| Crystal | Space group | System | Method | Remark | Formation energy [eV/atom] |
|---|---|---|---|---|---|
| ScTiPd | P-62m | - | PBEsol | - | -0.49 |
| IrCu5 | R32 | - | PET-OMat-S (machine-learned potential) | - | 0.07 |
| tetragonal Rh2CoBi | I4/mmm | - | WC | - | 0.11 |
| La6InGa2 | P-62m | - | r2SCAN | - | -0.49 |
| Sc3Sb2Te | C2/m | C2/m order | r2SCAN | - | -1.22 |
| rhombohedral BAl4PSb4 | R3m | - | LDA | doubtful: it includes the strain energy of another functional's geometry | -0.01 |
| CeRuSbO | P4/nmm | - | HSE06 | - | -2.00 |
| MnGeN2 | P63/mmc | - | r2SCAN | - | -0.05 |